Simulation summary

[optB88-vdW//r2SCAN+rVV10] bare W(110), MoCl5 adsorbed on a full inhibitor layer of acetone (bound by acetone → C3H5O* + ½ H2; 4.7 per nm²), 1.48 nm² cell (remark: not checked against measurements; the adsorbed precursor is ionized, so this holds only at about one per cell): molecular adsorption energy (negative if bound) = -1.77 eV
[r2SCAN+rVV10] hydroxylated monoclinic HfO2(-111), with 2.3 terminal OH and 2.3 bridging OH per nm², bis(ethylcyclopentadienyl)ruthenium adsorbed, 1.31 nm² cell (remark: not checked against measurements): molecular adsorption energy (negative if bound) = -1.15 eV
[rev-vdW-DF2//r2SCAN+rVV10] bare Ru(101̄0) surface, tetrakis(dimethylamido)hafnium adsorbed, 0.92 nm² surface unit cell (remark: this method missed its lab check on desorption; crowded by its periodic images; its electronic state is in doubt; r2SCAN+rVV10's magnetism here may be an artefact): molecular adsorption energy (negative if bound) = -4.11 eV
[HSE06-D3(BJ)//r2SCAN+rVV10] a-SiO₂ with an OH site density of 4.1 sites/nm², dicarbonyl(cyclopentadienyl)cobalt adsorbed on a full inhibitor layer of acetic acid (bound by AcOH + OH* → C2H3O2* + H2O; 3.4 per nm²), less one molecule per cell,, 1.45 nm² surface unit cell (remark: not checked against measurements; one patch of a glass that a learned potential made; the slab has a lower form): molecular adsorption energy (negative if bound) = -0.68 eV
[r2SCAN+rVV10] bare Cu(111) surface, Co(CO)3(NO) adsorbed on a full inhibitor layer of butanethiol (bound by BuSH → C4H9S* + ½ H2; 6.1 per nm²), less one molecule per cell,, 1.48 nm² surface unit cell (remark: not checked against measurements): molecular adsorption energy (negative if bound) = -0.49 eV
[r2SCAN+rVV10] bare TiN(100), MoO2Cl2 adsorbed on a full inhibitor layer of p-toluidine (bound by toluidine → C7H8N* + ½ H2; 5.6 per nm²), less one molecule per cell,, 1.78 nm² cell (remark: not checked against measurements; it binds more strongly between the inhibitors): molecular adsorption energy (negative if bound) = -0.58 eV